Calculated properties

crystal; case; theory; remark; gallium-chlorine distance in the transition-state geometry, for the bond that forms [Å]; arsenic-hydrogen distance in the transition-state geometry, for the bond that forms [Å]; r(Cl-H) at the TS, bond broken [Å]; As-Ga interatomic distance at the saddle point, shorter of two bonds the reaction breaks [Å]; As-Ga distance at the transition state, a bond that the reaction breaks, longer of two [Å]; ω_imag at the TS, lower bound on its absolute value [cm^-1]
GaAs(110), with one OH on each top Ga and one H on each top As; "etch step *Ga + *AsH2 + HCl(g) → *Ga-Cl + AsH3(g) (HCl turning AsH2 into AsH3; once the site has reacted with 1 HCl), 1.35 nm² surface cell"; r²SCAN+rVV10; "the saddle covers only a later part of the step; the surface is metastable, as it has a lower form"; 2.98; 1.56; 1.96; 2.47; 3.88; 50